DFT results

1. the gas-phase ligand exchange Co(acac)2 + BCl3 → Co(acac)Cl + BCl2OC(CH3)(CHC(CH3)(O)), acac: acetylacetonate: transition-state theory with Eckart tunneling on PBE0-D3(BJ)//ωB97X-D3(BJ) (remark: not checked against measurements; overstated, as the saddle lies below the reactants) log10 of the rate constant in cm³ molecule⁻¹ s⁻¹ (100 °C, high-pressure limit) -11.8, log10 of the rate constant in cm³ molecule⁻¹ s⁻¹ (200 °C, high-pressure limit) -12.4, log10 of the rate constant in cm³ molecule⁻¹ s⁻¹ (300 °C, high-pressure limit) -12.8, log10 of the rate constant in cm³ molecule⁻¹ s⁻¹ (400 °C, high-pressure limit) -13.1
2. the gas-phase oxidative addition Pt(CH3)2(cod) + PH3 → PtH(CH3)2(PH2)(cod), cod: 1,5-cyclooctadiene: transition-state theory with Eckart tunneling on r2SCAN-D4//ωB97X-D3(BJ) (remark: the same calculation in ωB97M-V missed its lab check on rates; may be far slower at low pressure) log10 of the rate constant in cm³ molecule⁻¹ s⁻¹ (100 °C, high-pressure limit) -26.0, log10 of the rate constant in cm³ molecule⁻¹ s⁻¹ (200 °C, high-pressure limit) -23.5, log10 of the rate constant in cm³ molecule⁻¹ s⁻¹ (300 °C, high-pressure limit) -21.9, log10 of the rate constant in cm³ molecule⁻¹ s⁻¹ (400 °C, high-pressure limit) -20.7